Computed values

orthorhombic Hf<sub>3</sub>Zr [Imm2] by r²SCAN => bare conduction-electron plasma energy E<sub>p</sub> 4.05 eV, lowest-energy plasmon 9.11 eV, percentage of solar radiation absorbed by an opaque slab 41 %, visible light transmission (VLT) through a 10 nm film 16 %, hyperbolic bandwidth 0.00 eV, mean imaginary part of the interband dielectric function from 800 to 2500 nm 33
triclinic FeSc<sub>2</sub>VO<sub>6</sub> [P1] by r²SCAN+U => bulk modulus B 175 GPa